Calculated properties

ωB97X-D3(BJ) run on the reactant complex of the gas-phase oxidative addition CoCl2 + NH3 → CoH(NH2)Cl2, quartet finished: entropy relative to the separated reactants at 298 K and 1 bar = -108.9 J/(mol K), q_Hirshfeld (first reactant fragment) = -0.30 e, excess of spin-up over spin-down electrons on the first reactant's atoms = 2.93